Simulation summary

monoclinic hafnium oxide, substitutional Mg on the Hf site, total spin moment of 2 μB in the +2 charge state and 1 μB in the +1 charge state by HISS (remark: the same atoms are lower as another defect; the host also self-traps holes; from an extrapolated curve; such barriers missed their lab check, and real ones can be far lower) -> Marcus barrier height for hole trapping at the defect with charge +1 0.10 eV